Calculated properties

## unsupported 6-cation-layer (001) slab cleaved from ferroelectric o-ZrO₂ (Pca21), polar axis c, 1×2 cell, with 3 × (F⁻ added on the positive face and O replaced by F on the negative face) per 53 Å² cell
r²SCAN+rVV10 results
remark: not checked against measurements; includes the effect of the field from its faces' net charge; it may have no barrier to the lower form; rough, as the bare film leaves this phase; only metastable
energy change ΔE on adding charges to the faces of the bare film by uptake of HF and loss of H₂O (per pair, negative when favoured): -2.473 eV

## unsupported 6-cation-layer (001) slab cleaved from ferroelectric o-Hf₀.₅Zr₀.₅O₂ (Pca21), polar axis c, Hf and Zr in alternate planes, 1×2 cell, with 1 × (F⁻ added on the positive face and O replaced by F on the negative face) per 53 Å² cell
r²SCAN+rVV10 results
remark: not checked against measurements; includes the effect of the field from its faces' net charge; rough, as the bare film leaves this phase
energy change ΔE on adding charges to the faces of the bare film by uptake of HF and loss of H₂O (per pair, negative when favoured): -0.676 eV

## a free-standing (010) film of 6 cation layers cut from polar orthorhombic (Pca21) HfO2, polar axis c, with 3 H2O taken up on each face per 26 Å² cell
one-shot HSE06 on r²SCAN+rVV10 orbitals and geometries results
remark: the same calculation in r2SCAN+rVV10 missed its lab check; the bare film is only metastable
reaction energy per H₂O taken up by the bare film (negative if exothermic): -1.241 eV